HfO2 film on the Ge(001) substrate, Ge dangling bond (backed by three Ge) with added F (charge 0; 0.1 Å into the amorphous HfO2 from the interface; nearest its centre are F at 0.9 Å, Ge at 0.9 Å and Ge at 2.6 Å) in a stack | PBEsol on HSE06 geometries (remark: atoms' shifts narrowly missed their lab check; one small model of the interface; includes a wider rearrangement of the stack; atoms move off their sites) | defect-induced initial-state Ge 2p core-level shift for one atom 0.9 Å from the defect center 0.12 eV | defect-induced initial-state Ge 2p core-level shift for one atom 2.6 Å from the defect center -0.16 eV | defect-induced initial-state Ge 2p core-level shift for one atom 2.7 Å from the defect center -0.22 eV | defect-induced initial-state Ge 2p core-level shift for one atom 2.9 Å from the defect center -0.20 eV | defect-induced initial-state O 1s core-level shift for one atom 3.1 Å from the defect center 0.12 eV | change in O 1s binding energy on introducing the defect (initial-state model, single atom, lower in value of 2 kinds of site 3.2 Å from the defect centre) -0.18 eV